We ran DFT (PBEsol) on monoclinic ordered Ga1.5Al1.5N2P (Cm, no. 8) (-1.2% (001) biaxial strain) and found that its volume is 13.3 Å³/atom.